Calculated properties

[linear response in r2SCAN] Hf3Si2 (P4/mbm): λ_e-ph = 0.40
[linear response in r2SCAN] Y5S4Br (I4/m): λ_e-ph = 0.88
[linear response in r2SCAN] intermetallic Nb8Ru (I4/mmm): λ_e-ph = 0.71
[linear response in PBEsol] zirconium tantalum carbide Zr2TaC2 (P-3m1): λ_e-ph = 0.37
[linear response in PBEsol] zirconium niobium boride ZrNbB4 (P6/mmm): λ_e-ph = 0.33
[linear response in r2SCAN] YMg2In3 (P4/mmm), spin-orbit: if heavy: λ_e-ph = 0.39
[linear response in r2SCAN] intermetallic KAgCd (Imma): λ_e-ph = 0.32
[linear response in PBEsol] ZrNb2C3 (P-3m1): λ_e-ph = 0.61
[linear response in PBEsol] La2SeCl2 (R-3m): λ_e-ph = 0.35
[linear response in r2SCAN] Sc4As3S (Cmmm): λ_e-ph = 0.19
[linear response in r2SCAN] intermetallic Mg2In7 (C2/m), spin-orbit: if heavy: λ_e-ph = 0.776
[linear response in r2SCAN] ScBC (Cmcm): λ_e-ph = 0.31
[linear response in r2SCAN] dysprosium nickel arsenide Dy2NiAs2 (P6_3/mmc): λ_e-ph = 0.22
[linear response in r2SCAN] lithium scandium oxide LiSc2O3 (Immm): λ_e-ph = 0.42
[linear response in r2SCAN] ZrRhCu (Cmcm): λ_e-ph = 0.41
[linear response in PBEsol] palladium antimonide PdSb2 (Pa-3): λ_e-ph = 0.29
[linear response in r2SCAN] yttrium mercury sulfide Y3HgS (Pnma): λ_e-ph = 0.29
[linear response in r2SCAN] Nb3SiC (Cmcm): λ_e-ph = 0.46
[linear response in r2SCAN] Ba3O2Cl (P-3m1): λ_e-ph = 0.49
[linear response in r2SCAN] intermetallic Ca2Pd3 (Immm): λ_e-ph = 0.14
[linear response in r2SCAN] Ti6ON2 (Pnnm), spin-orbit: if heavy: λ_e-ph = 0.27
[linear response in r2SCAN] Sc5CN4 (I4/m): λ_e-ph = 0.21
[linear response in PBEsol] Y2AlS (Cmcm): λ_e-ph = 0.42
[linear response in r2SCAN] Nb3GaC (Cmcm): λ_e-ph = 0.51